First-principles data

* Ir (iridium) (Fm-3m), self-supporting film (orientation (110), thickness 2.32 nm), 17-layer slab: PBEsol on rescaled r2SCAN geometries (remark: not checked against measurements) per-atom excess energy E_exc vs. bulk (0 K) 0.255 eV per atom, effective surface energy γ_eff at 0 K (excess energy per nominal area) 3.35 J m-2
* gas-phase dissociation In(SiMe3)Cl2⁻ → InCl2 + SiMe3⁻: ωB97M-V//ωB97X-D3(BJ) (remark: not checked against measurements) ΔE_diss(0 K) 3.52 eV
* Ge (Fd-3m), in tension along [110], other stresses relaxed: r2SCAN d(Ge–Ge) (most elongated Ge–Ge bond, tensile strain ε = 0%) 2.460 Å, d(Ge–Ge) (most elongated Ge–Ge bond, tensile strain ε = 1%) 2.470 Å, d(Ge–Ge) (most elongated Ge–Ge bond, tensile strain ε = 2.5%) 2.484 Å, d(Ge–Ge) (most elongated Ge–Ge bond, tensile strain ε = 5%) 2.510 Å, d(Ge–Ge) (most elongated Ge–Ge bond, tensile strain ε = 7.5%) 2.537 Å, d(Ge–Ge) (most elongated Ge–Ge bond, tensile strain ε = 10%) 2.564 Å
* bare monoclinic HfO2(-111), ordered monolayer of the carboxylic acid C7H6O2 (R-COOH → RCOO* + H*, R = phenyl, H* on a surface anion), 4.58 molecules per nm², 2 per cell: rev-vdW-DF2 (remark: this kind of calculation missed its lab check) height of the monolayer's topmost atom above that of the uncoated surface, excluding hydrogen atoms 5.9 Å
* Sc(CH3NC(CH3)NCH2)(Me-amd) adsorbed on Sc/Si-terminated ScSi(010) (axes c < a < b), Me-amd: N,N'-dimethylacetamidinate: rev-vdW-DF2 (remark: this method missed its lab check) formation energy ΔEf with respect to solid scandium and gaseous CH₄, NH₃ and H₂ 3.53 eV
* pristine Ru(0001), tricarbonyl(trimethylenemethane)ruthenium adsorbed on a full inhibitor layer of butylamine (bound by BuNH2 → C4H10N* + ½ H2; 2.5 per nm²), less one molecule per cell,, lateral cell area: 1.57 nm²: optB88-vdW//r2SCAN+rVV10 (remark: not checked against measurements) non-dissociative adsorption energy (negative if bound) -3.25 eV
* amorphous oxide with a metal composition of In:Ga:Zn = 5:1:6, O atom (bonded to 2 In and 2 Zn at 1.98 to 2.18 Å), defect-free quenched configuration #3: HSE06 on r2SCAN geometries (remark: such values missed their lab check; a learned potential made the glass) oxygen-17 quadrupolar coupling C_Q 4.47 MHz
* reaction Rh(EtCp)* + H* → Rh* + EtCpH* on Rh(111), EtCpH: 1-ethylcyclopentadiene: harmonic transition-state theory on rev-vdW-DF2 (remark: this method missed its lab check on barriers; the saddle is only one stage's, and another may be higher; DFT didn't follow the whole path) lg(kf/s⁻¹) at 200 °C, site-normalised, unit coverages -0.8, lg(kf/s⁻¹) at 300 °C, site-normalised, unit coverages 1.6, lg(kf/s⁻¹) at 400 °C, site-normalised, unit coverages 3.3, log10 of the backward rate constant in site⁻¹ s⁻¹ at 300 °C and unit coverages 10.0
* OSG network (SiCOH) of composition Si₃₂C₁₆O₄₈H₃₂ whose bridging units are 25% CH₂, one He atom: transition-state theory on r2SCAN+rVV10 (remark: not checked against measurements; the glass is a bond-switching model; uncertain by an order of magnitude or more; a real film may be far more permeable) lg P at 25 °C (permeability P in mol/(m·s·Pa), dilute permeant, median over 5 cells) -16.2, lg P at 200 °C (permeability P in mol/(m·s·Pa), dilute permeant, median over 5 cells) -14.9, lg P at 400 °C (permeability P in mol/(m·s·Pa), dilute permeant, median over 5 cells) -14.2
* TMI on a clean Al(111) surface, undissociated, 0.91 molecules/nm²: r2SCAN+rVV10 (remark: at best metastable, as a reacted form is lower in r2SCAN+rVV10) change in work function on adsorption (ΔΦ) 0.14 eV
* Si-terminated TiSi(210) (lattice constants b < c < a) with adsorbed C₂H₅: r2SCAN+rVV10//rev-vdW-DF2 (remark: the same calculation in rev-vdW-DF2 missed its lab check) E_f (vs. CH₄(g), H₂(g)) 1.17 eV
* zinc-blende GaP (F-43m), interstitial O, neutral, 1e20 defects/cm³: r2SCAN + T-matrix and Boltzmann transport (remark: this method missed its lab check; rough, as an atom is too loosely held to be harmonic) lattice thermal conductivity κL at room temperature with the defect modeled as a massless force-constant perturbation 51.7 W/(m K)